First-principles data

DFT-LDA run on hexagonal Sc₂Al (No. 194), (11-20)-oriented surface, 4.9 Å slab finished: D(E) averaged from about 0.2 eV below to about 0.2 eV above EF = 1.917 states/eV per atom
r²SCAN run on Fe (Fm-3m) (remark: doubtful) finished: D(E) averaged from about 0.2 eV below to about 0.2 eV above EF = 1.595 states/eV per atom, mean Fermi velocity ⟨vF⟩ = 3.765 10⁵ m/s
GGA-PBE run on fluorite-type CoSi2 (Fm-3m) finished: D(E) averaged from about 0.2 eV below to about 0.2 eV above EF = 0.339 states/eV per atom, mean Fermi velocity ⟨vF⟩ = 7.540 10⁵ m/s
GGA-PBE run on tetragonal Zr₄AuP (No. 124), (101)-oriented surface, 4.1 Å slab finished: D(E) averaged from about 0.2 eV below to about 0.2 eV above EF = 1.036 states/eV per atom
WC run on B2 LiHg, (110)-oriented surface, 6.9 Å slab finished: D(E) averaged from about 0.2 eV below to about 0.2 eV above EF = 0.349 states/eV per atom
GGA-PBE run on rhombohedral CoAl (cobalt aluminide) (No. 166), (10-10)-oriented surface, 5.4 Å slab finished: D(E) averaged from about 0.2 eV below to about 0.2 eV above EF = 0.872 states/eV per atom, spin polarization P close to the Fermi level = -29.35 %, highest spin moment of any atom = 1.365 Bohr magnetons
GGA-PBEsol run on tetragonal Ni₂MnGa (No. 139), (100)-oriented surface, 3.7 Å slab finished: D(E) averaged from about 0.2 eV below to about 0.2 eV above EF = 0.587 states/eV per atom, spin polarization P close to the Fermi level = -8.04 %, highest spin moment of any atom = 3.708 Bohr magnetons
DFT-LDA run on cubic PdSe₂ (palladium diselenide) (No. 205), (001)-oriented surface, 9.3 Å slab (remark: doubtful) finished: D(E) averaged from about 0.2 eV below to about 0.2 eV above EF = 0.459 states/eV per atom
RPBE run on tetragonal RhPb₂ (No. 140) finished: D(E) averaged from about 0.2 eV below to about 0.2 eV above EF = 0.537 states/eV per atom
GGA-PBE run on CoAg (R-3m), (10-10) surface, 4.7 Å film finished: D(E) averaged from about 0.2 eV below to about 0.2 eV above EF = 1.405 states/eV per atom, spin polarization P close to the Fermi level = -78.16 %, highest spin moment of any atom = 1.879 Bohr magnetons
r2SCAN+rVV10 run on Zr2InC MAX phase (P63/mmc) finished: D(E) averaged from about 0.2 eV below to about 0.2 eV above EF = 0.261 states/eV per atom
rev-vdW-DF2 run on ScNbS4 (P2/m) finished: D(E) averaged from about 0.2 eV below to about 0.2 eV above EF = 0.142 states/eV per atom
WC run on L10 NiFe, (110)-oriented surface, 3.5 Å slab finished: D(E) averaged from about 0.2 eV below to about 0.2 eV above EF = 0.981 states/eV per atom, spin polarization P close to the Fermi level = -64.04 %, highest spin moment of any atom = 2.837 Bohr magnetons
GGA-PBEsol run on rock-salt SnAs (Fm-3m), (110) surface, 12.1 Å film (remark: doubtful) finished: D(E) averaged from about 0.2 eV below to about 0.2 eV above EF = 0.428 states/eV per atom
LDA (VWN) run on Au2Cu (P-3m1), (0001) surface, 6.6 Å film (remark: doubtful: the k-mesh, or the interpolation on it, may be too coarse) finished: D(E) averaged from about 0.2 eV below to about 0.2 eV above EF = 0.311 states/eV per atom
GGA-PBEsol run on GeSb2Te4 (R-3m), (10-11) surface, 7.3 Å film finished: D(E) averaged from about 0.2 eV below to about 0.2 eV above EF = 0.658 states/eV per atom